{"compound": "gaseous SnH2(NMe2)2", "system": "name: bis(dimethylamido)dihydridotin", "method": "binary-encounter-Bethe (BEB) theory on Hartree-Fock orbitals with an ωB97M-V threshold", "remark": "not checked against measurements", "electron-impact ionization rate coefficient (Maxwellian electrons, kT = 2 eV) [m³/s]": 7e-16, "electron-impact ionization rate coefficient (Maxwellian electrons, kT = 3 eV) [m³/s]": 4.7e-15, "electron-impact ionization rate coefficient (Maxwellian electrons, kT = 5 eV) [m³/s]": 2.8e-14, "electron-impact ionization rate coefficient (Maxwellian electrons, kT = 10 eV) [m³/s]": 1.4e-13}
{"compound": "silicon", "system": "H_i–C_i, charge +1, Cs symmetry, local vibrational mode: the 3rd highest of 7, a bend or wag of H across its bond to C", "method": "PBEsol at r2SCAN's lattice", "harmonic wavenumber (64-site cell, one k-point) [cm-1]": 891}